Computed values

Q: What does transition-state theory on optB88-vdW//r2SCAN+rVV10 give for the reaction [C4H10O3P]H* + Hf(NEtMe)4 → [C4H10O3P]Hf(NEtMe)3* + HNEtMe (Hf(NEtMe)4 = tetrakis(ethylmethylamido)hafnium) at a full inhibitor layer of butylphosphonic acid (bound by BuPO3H2 → PC4H10O3* + ½ H2; 5.7 per nm²), less one molecule per cell, on Ru(0001) (clean surface) (1.57 nm² cell, gas at 10 Pa) (remark: not checked against measurements; a chelated product may be lower; a higher saddle may lie on the way; a product has no bond to the surface, and might desorb; from a constrained structure, not a true saddle; the reference layer relaxed to a lower form; the separated products may be too high; with estimated vibrations)?
A: The base-10 logarithm of the per-site net rate in s⁻¹ at 150 °C, assuming no competing reactions is -17.7, the base-10 logarithm of the per-site net rate in s⁻¹ at 250 °C, assuming no competing reactions is -15.7 and the base-10 logarithm of the per-site net rate in s⁻¹ at 350 °C, assuming no competing reactions is -14.2.

Task: estimate the r²SCAN result for an interstitial H atom in Al3Sc (scandium trialuminide) [No. 221] (another low site, H next to 6 Al, 2.04 Å from the nearest ideal Al site) (remark: rough, from a coarse k-mesh).
Answer: Ω_rel 2.7 Å³

Q: What does transition-state theory with Eckart tunneling on r2SCAN-D4//ωB97X-D3(BJ) give for the homogeneous gas reaction in which GaF3 and BH3 swap ligands to yield GaHF2 and BH2F (remark: not checked against measurements; in ωB97M-V at 300 °C it's limited by collisions, so only an upper bound; overstated, as the saddle lies below the reactants)?
A: The log10 k at 100 °C (high-pressure limit, k in cm³ molecule⁻¹ s⁻¹) is -9.2, the log10 k at 200 °C (high-pressure limit, k in cm³ molecule⁻¹ s⁻¹) is -9.2, the log10 k at 300 °C (high-pressure limit, k in cm³ molecule⁻¹ s⁻¹) is -9.1 and the log10 k at 400 °C (high-pressure limit, k in cm³ molecule⁻¹ s⁻¹) is -9.1.

Q: What does RPBE on rescaled r2SCAN geometries give for a freestanding 0.44-nm-thick (111)-oriented thin film of Ir (iridium) [No. 225] (2 atomic layers)?
A: The electronic density of states at the Fermi energy, N(EF) is 1.54 states/(eV atom).